Simulation summary

1. NaLa₃HgO₆ (space group No. 167): r2SCANh volume 15.2 Å³/atom
2. TlCuF3 (space group I4/mcm): r2SCAN+rVV10 density 7.71 g/cm³, energy above competing phases -33 meV/atom, cohesive energy 3.76 eV/atom
3. Ti2CO (space group Fd-3m): r²SCAN volume 10.0 Å³/atom
4. Co₃H (space group No. 182), double counting: fixed, kelvin: 1200: PBEsol+DMFT at 1200 K with a fixed double counting, paramagnetic paramagnet's gap by DMFT 0.0 eV, mass enhancement by DMFT 1.9, electronic heat capacity coefficient γ by DMFT, per formula unit 51.4 mJ/(mol K²), paramagnet's largest lasting local moment along one axis by DMFT 0.9 μB, largest instantaneous local moment along one axis by DMFT 1.58 μB
5. Ba₅Te₃I₄ (space group No. 12): HSE06 calculated least direct gap 2.85 eV
6. manganese diphosphide (space group No. 58): PBE net magnetic moment 0.33 μB/atom
7. CaAlBO₄ (space group No. 82): r²SCAN density 3.06 g/cm³, energy above competing phases 173 meV/atom, cohesive energy 6.30 eV/atom
8. Fe₇Sn (space group No. 229), transition: Curie: LDA force theorem, mean field mean-field Curie temperature by the force theorem 1675 K
9. AcCl₂F (space group No. 194): optB86b-vdW calculated band gap of a free layer 5.36 eV
10. V₃NiPt₂ (space group No. 123): r²SCAN formation energy -0.45 eV/atom
11. MnCoSb (space group P4/nmm): r²SCAN volume 16.8 Å³/atom
12. SrMg₂P₂ (space group No. 164): r²SCAN calculated band gap 1.83 eV
13. CoTaO4 (space group I41md), no spin: r2SCAN+U volume 10.3 Å³/atom
14. AlSiTe3 (space group P-31m): r2SCAN+rVV10 volume 29.3 Å³/atom
15. SrAg₂SiS₄ (space group No. 121): r²SCAN volume 21.9 Å³/atom
16. BaAg2Pb2 (space group I4/mmm): r²SCAN net magnetic moment 0.00 μB/atom